When the gas-phase reaction [ZnCl(OEt)]2 → 2 ZnCl(OEt) is calculated with a collision-limit estimate on ωB97M(2)//PBE0-D3(BJ) (remark: not checked against measurements), the log10 of the upper-bound first-order rate constant (s⁻¹) in the high-pressure limit at 200 °C is -1.6, the log10 of the upper-bound first-order rate constant (s⁻¹) in the high-pressure limit at 300 °C is 2.1 and the log10 of the upper-bound first-order rate constant (s⁻¹) in the high-pressure limit at 400 °C is 4.7.
We ran a collision-limit estimate on r²SCAN-D4//PBE0-D3(BJ) on the gas-phase reaction Pt(CO)3 → Pt(CO)2 + CO (remark: not checked against measurements) and found that its log10 of the upper-bound first-order rate constant (s⁻¹) in the high-pressure limit at 200 °C is 5.4, its log10 of the upper-bound first-order rate constant (s⁻¹) in the high-pressure limit at 300 °C is 7.5 and its log10 of the upper-bound first-order rate constant (s⁻¹) in the high-pressure limit at 400 °C is 9.0.
We ran a collision-limit estimate on r²SCAN-D4//PBE0-D3(BJ) on the gas-phase reaction Cu(hfac)2(OH2) → Cu(hfac)2 + H2O (hfac: hexafluoroacetylacetonato) (remark: not checked against measurements) and found that its log10 of the upper-bound first-order rate constant (s⁻¹) in the high-pressure limit at 200 °C is 12.0, its log10 of the upper-bound first-order rate constant (s⁻¹) in the high-pressure limit at 300 °C is 12.7 and its log10 of the upper-bound first-order rate constant (s⁻¹) in the high-pressure limit at 400 °C is 13.1.
We ran a collision-limit estimate on ωB97M(2)//PBE0-D3(BJ) on the gas-phase reaction BCl3(OMe2) → BCl3 + Me2O (remark: not checked against measurements) and found that its log10 of the upper-bound first-order rate constant (s⁻¹) in the high-pressure limit at 200 °C is 12.1.
When the gas-phase reaction SnMe3I → SnMe2I + Me is calculated with a collision-limit estimate on ωB97M(2)//PBE0-D3(BJ) (remark: not checked against measurements), the log10 of the upper-bound first-order rate constant (s⁻¹) in the high-pressure limit at 200 °C is -13.5, the log10 of the upper-bound first-order rate constant (s⁻¹) in the high-pressure limit at 300 °C is -7.8 and the log10 of the upper-bound first-order rate constant (s⁻¹) in the high-pressure limit at 400 °C is -3.9.
We ran a collision-limit estimate on r²SCAN-D4//PBE0-D3(BJ) on the gas-phase reaction Ge(dmap)2 → Ge(dmap) + dmap (dmap: 1-dimethylamino-2-propoxo) (remark: not checked against measurements) and found that its log10 of the upper-bound first-order rate constant (s⁻¹) in the high-pressure limit at 200 °C is -18.3, its log10 of the upper-bound first-order rate constant (s⁻¹) in the high-pressure limit at 300 °C is -11.3 and its log10 of the upper-bound first-order rate constant (s⁻¹) in the high-pressure limit at 400 °C is -6.4.
We ran a collision-limit estimate on ωB97M(2)//PBE0-D3(BJ) on the gas-phase reaction Co(acac)(C4H6) → Co(C4H6) + acac (C4H6: butadiene, acac: acetylacetonato) (remark: not checked against measurements; a ground state's spin is unsure) and found that its log10 of the upper-bound first-order rate constant (s⁻¹) in the high-pressure limit at 200 °C is -29.8, its log10 of the upper-bound first-order rate constant (s⁻¹) in the high-pressure limit at 300 °C is -21.0 and its log10 of the upper-bound first-order rate constant (s⁻¹) in the high-pressure limit at 400 °C is -14.8.
When the gas-phase reaction InH2(NiPr2) → InH2 + NiPr2 is calculated with a collision-limit estimate on r²SCAN-D4//PBE0-D3(BJ) (remark: not checked against measurements), the log10 of the upper-bound first-order rate constant (s⁻¹) in the high-pressure limit at 200 °C is -7.1, the log10 of the upper-bound first-order rate constant (s⁻¹) in the high-pressure limit at 300 °C is -2.6 and the log10 of the upper-bound first-order rate constant (s⁻¹) in the high-pressure limit at 400 °C is 0.5.